{"formula": "GdPaPt2", "sg": "P21/m, No. 11", "xc": "DFT (r2SCAN)", "formation energy [eV per atom]": -1.15}
{"formula": "HfGeTe", "sg": "P4/nmm, No. 129", "xc": "DFT (r2SCAN)", "formation energy [eV per atom]": -0.77}
{"formula": "Mn2Ir4ZnGa", "sg": "P4/mmm, No. 123", "xc": "DFT (r2SCAN)", "formation energy [eV per atom]": -0.43}
{"formula": "YAuIn", "sg": "P-62m, No. 189", "xc": "DFT (r2SCAN)", "formation energy [eV per atom]": -0.87}
{"formula": "Sc4N2S3", "sg": "C2/m, No. 12", "xc": "r2SCAN+rVV10", "formation energy [eV per atom]": -2.19}
{"formula": "RbAlW2O8", "sg": "P-3m1, No. 164", "xc": "DFT (r2SCAN)", "formation energy [eV per atom]": -2.56}
{"formula": "Lu3O4Cl", "sg": "P4/mmm", "xc": "DFT (r2SCAN)", "formation energy [eV per atom]": -3.43}
{"formula": "Ca2Sc2CSb2", "sg": "I4/mmm", "xc": "r2SCAN+rVV10", "formation energy [eV per atom]": -1.13}